Simulation summary

Crystal & Space group & System & Method & Remark & Result \\
\hline
W$_3$Nb & Cmmm & - & r²SCAN & - & density of states within about 0.4 eV of the Fermi level 0.452 states/eV per atom \\
GaAg$_2$Li (110) surface & Fm$\bar{3}$m & 6.6 Å thick film & GGA-PBE & doubtful & density of states within about 0.2 eV of the Fermi level 0.385 states/eV per atom \\